First-principles data

r2SCAN gives an O atom (bonded to 1 In, 1 Ga and 1 Zn; 3.21 Å from the defect) at interstitial H (charge +1; as a hydroxyl; nearest metals In at 2.6 Å, In at 2.6 Å, Ga at 2.8 Å, Zn at 3.4 Å and In at 3.5 Å) in InGaZnO4 in a low-density amorphous state at 4.75 g/cm³ (remark: not checked against measurements; a learned potential made the glass; without the cell's charged background, about 0.2 eV higher per unit of positive charge; with the core hole its sign may differ) an initial-state O 1s binding energy relative to the average for oxygen in the defect-free film of -0.05 eV and an initial-state contribution to the O 1s binding energy shift, referenced to the same atom with no defect present of -0.12 eV.